Simulation summary

Compound & Space group & Method & Calculated smallest direct gap [eV] \\
\hline
rhombohedral Zr₂LaNaO₆ & R3, #146 & DD-r2SCANH & 6.436 \\